{"formula": "KLaTa2O6", "sg": "Fm-3m", "xc": "DFT (LDA)", "remark": "doubtful: it includes the strain energy of another functional's geometry", "energy of formation [eV/atom]": -3.15}
{"formula": "Sc4Bi2O", "sg": "I4/mmm", "xc": "MACE-MPA-0 (machine-learned potential)", "energy of formation [eV/atom]": -1.26}
{"formula": "Hf3Ti2NbCoSb2", "sg": "Amm2", "xc": "optB88-vdW", "energy of formation [eV/atom]": -0.35}
{"formula": "CuZn3Ga", "sg": "Cmcm", "xc": "PET-OMAD-S (machine-learned potential)", "energy of formation [eV/atom]": -0.04}
{"formula": "Hf3PdNiCuAl3", "sg": "P-6", "xc": "DFT (PBEsol)", "energy of formation [eV/atom]": -0.60}
{"formula": "K2PdS2", "sg": "Cmc21", "xc": "DFT (LDA)", "remark": "doubtful: it includes the strain energy of another functional's geometry", "energy of formation [eV/atom]": -1.01}
{"formula": "SrZn2P2", "sg": "I4/mmm", "xc": "SevenNet-0 (machine-learned potential)", "energy of formation [eV/atom]": -0.66}
{"formula": "Cd4Hg2SeSTe4", "sg": "C222", "xc": "revTPSS", "remark": "doubtful: it includes the strain energy of another functional's geometry", "energy of formation [eV/atom]": -0.32}